## Zn4SSe3 [P-43m], Cl_S defect, 1/4 substitution
vdW-DF results
remark: doubtful: it includes the strain energy of another functional's geometry
substitution energy: 0.97 eV

## A15 Nb3Sn, Ti_Sn defect, 1/8 substitution
PBEsol results
substitution energy: 0.41 eV

## bixbyite In2O3 [Ia-3], Ru_In defect (site 1 of 2), 1/16 substitution
HSE06 results
remark: doubtful: it includes the strain energy of another functional's geometry
substitution energy: 2.15 eV

## RbSr2BiO5 [Immm], N_O defect (6-fold site), 1/20 substitution
r2SCAN+D3(BJ)-ATM results
remark: doubtful: it includes the strain energy of another functional's geometry
substitution energy: 5.09 eV